| formula | symmetry | case | method | result |
|---|---|---|---|---|
| ordered Zn0.5Cd0.5In2O4 | F-43m, No. 216 | - | DFT-PBE | calculated band gap 1.0 eV |
| HfTiSi4 | F222 | at 2.5 GPa | DFT-PBE | density of states within about 0.2 eV of the Fermi level 0.347 states/eV per atom |